DFT results

r2SCAN gives ordered SnSe₁.₅S₀.₅ in Fmm2, orthorhombic (in the unit cell of Pb₂Se₃S) a lowest optical phonon at the zone centre (negative if imaginary) of -91.65 cm⁻¹.
PBEsol gives Li₃Cu in Pmm2, orthorhombic a lowest optical phonon at the zone centre (negative if imaginary) of 62.42 cm⁻¹.
MACE-MPA-0+D3(BJ) (machine-learned potential) predicts that InSiTe₃ in P-31m, trigonal (under biaxial strain of +2.4% in the (0001) plane, other dimensions fixed) has a lowest optical phonon at the zone centre (negative if imaginary) of 37.03 cm⁻¹.
PBEsol predicts that Li₂ScO₆I in R-3, rhombohedral (at 8 GPa) has a lowest optical phonon at the zone centre (negative if imaginary) of 132.8 cm⁻¹, a mean electronic relative permittivity of 4.101, a long-wavelength refractive index (mean over directions) of 2.025 and a birefringence (extraordinary less ordinary index) of 0.039.
PET-MAD-S 1.6 (machine-learned potential) gives Zn3STe2 in Imm2 a lowest optical phonon at the zone centre (negative if imaginary) of 59.63 cm⁻¹.
SOGGA11 gives B₂PAs in P-4m2, tetragonal (at 4 GPa) a lowest optical phonon at the zone centre (negative if imaginary) of 232.3 cm⁻¹.
PET-MAD-S 1.6 (machine-learned potential) predicts that Cu₁₀InSn in C2/m, monoclinic ((010)-plane biaxial strain: -1.6%) has a lowest optical phonon at the zone centre (negative if imaginary) of 48.65 cm⁻¹.
PBEsol predicts that cubic ZnO₂ has a lowest optical phonon at the zone centre (negative if imaginary) of 125.7 cm⁻¹, a mean lattice thermal conductivity at 300 K of 11.92 W/(m K) and a mean lattice thermal conductivity at 300 K with a single isotope of each element of 12.17 W/(m K).
HSE06 gives δ-Pd₂Al₃ ((11-20)-plane biaxial strain: -1%) a lowest optical phonon at the zone centre (negative if imaginary) of 149.2 cm⁻¹.
PBEsol predicts that LaAlIn₂O₆ in R-3, rhombohedral has a lowest optical phonon at the zone centre (negative if imaginary) of 104.0 cm⁻¹, a mean electronic relative permittivity of 4.104, a long-wavelength refractive index (mean over directions) of 2.026 and a birefringence (extraordinary less ordinary index) of -0.039.
PBEsol predicts that Ta2WO8 in Cm has a lowest optical phonon at the zone centre (negative if imaginary) of -159.7 cm⁻¹.
r2SCAN gives Ba6Se3TeS2 in C2/m (-1% biaxial strain in the (001) plane) a lowest optical phonon at the zone centre (negative if imaginary) of 49.72 cm⁻¹, a mean electronic relative permittivity of 4.788 and a long-wavelength refractive index (mean over directions) of 2.188.
PBEsol predicts that CaNiSi₂ in P6₃/mmc, hexagonal has a lowest optical phonon at the zone centre (negative if imaginary) of 91.53 cm⁻¹, a resistivity from phonons at 300 K (in the basal plane) of 15.40 μΩ cm, a resistivity from phonons at 300 K (along c) of 13.95 μΩ cm, an electron-phonon coupling constant λ of 0.312 and an electrons' mean free path at 300 K of 10.11 nm.
PBEsol gives ordered CaSe₀.₂₅Te₀.₇₅ in Cmmm, orthorhombic (under uniaxial strain of +3% in the [010] direction, other dimensions fixed) a lowest optical phonon at the zone centre (negative if imaginary) of 59.06 cm⁻¹, a mean electronic relative permittivity of 6.563 and a long-wavelength refractive index (mean over directions) of 2.562.
PET-OMat-S (machine-learned potential) predicts that WMoIrRh in Pmmm, orthorhombic has a lowest optical phonon at the zone centre (negative if imaginary) of 103.7 cm⁻¹.
PBEsol gives ScAg5 in F-43m a lowest optical phonon at the zone centre (negative if imaginary) of -26.01 cm⁻¹.